r2SCAN meta-GGA run on YRhIrGa2 [I-4m2] finished: mean net atomic charge of Y from Bader analysis = 1.84 e, mean net atomic charge of Rh from Bader analysis = -0.79 e, mean net atomic charge of Ir from Bader analysis = -1.25 e, mean net atomic charge of Ga from Bader analysis = 0.10 e
r²SCAN+rVV10 run on Li2CaGeCl6 [C2/c] finished: mean net atomic charge of Li from Bader analysis = 0.90 e, mean net atomic charge of Ca from Bader analysis = 1.60 e, mean net atomic charge of Ge from Bader analysis = 1.20 e, mean net atomic charge of Cl from Bader analysis = -0.77 e
r2SCAN meta-GGA run on YPdPt4 [F-43m] finished: mean net atomic charge of Y from Bader analysis = 1.91 e, mean net atomic charge of Pd from Bader analysis = -0.10 e, mean net atomic charge of Pt from Bader analysis = -0.45 e
r²SCAN+rVV10 run on RbKZn2BiAs [P3m1] finished: mean net atomic charge of Rb from Bader analysis = 0.74 e, mean net atomic charge of K from Bader analysis = 0.77 e, mean net atomic charge of Zn from Bader analysis = 0.23 e, mean net atomic charge of Bi from Bader analysis = -0.85 e, mean net atomic charge of As from Bader analysis = -1.13 e
r2SCAN meta-GGA run on Nb3BP [Cmcm] finished: mean net atomic charge of Nb from Bader analysis = 1.06 e, mean net atomic charge of B from Bader analysis = -1.62 e, mean net atomic charge of P from Bader analysis = -1.57 e
r2SCAN meta-GGA run on La5RuSn3 [P63/mcm] finished: mean net atomic charge of La from Bader analysis = 1.31 e, mean net atomic charge of Ru from Bader analysis = -1.54 e, mean net atomic charge of Sn from Bader analysis = -1.67 e
r2SCAN meta-GGA run on Ge2ON2 [Cc] finished: mean net atomic charge of Ge from Bader analysis = 2.25 e, mean net atomic charge of O from Bader analysis = -1.28 e, mean net atomic charge of N from Bader analysis = -1.60 e
r2SCAN meta-GGA run on CsZr2(AsO4)3 [R-3c] finished: mean net atomic charge of Cs from Bader analysis = 0.91 e, mean net atomic charge of Zr from Bader analysis = 2.80 e, mean net atomic charge of As from Bader analysis = 2.92 e, mean net atomic charge of O from Bader analysis = -1.27 e
r2SCAN meta-GGA run on La4ZnAl3 [P4/mmm] finished: mean net atomic charge of La from Bader analysis = 1.11 e, mean net atomic charge of Zn from Bader analysis = -1.05 e, mean net atomic charge of Al from Bader analysis = -1.13 e
r2SCAN meta-GGA run on Sr2BiCmO6 [P21/c] finished: mean net atomic charge of Sr from Bader analysis = 1.62 e, mean net atomic charge of Bi from Bader analysis = 2.54 e, average Bader charge of Cm = 2.10 e, mean net atomic charge of O from Bader analysis = -1.31 e
r2SCAN meta-GGA run on La2IrPd [P21/m] finished: mean net atomic charge of La from Bader analysis = 1.40 e, mean net atomic charge of Ir from Bader analysis = -1.65 e, mean net atomic charge of Pd from Bader analysis = -1.14 e
r²SCAN+U run on Cu3GeF8 [C222] finished: mean net atomic charge of Cu from Bader analysis = 1.04 e, mean net atomic charge of Ge from Bader analysis = 2.78 e, mean net atomic charge of F from Bader analysis = -0.74 e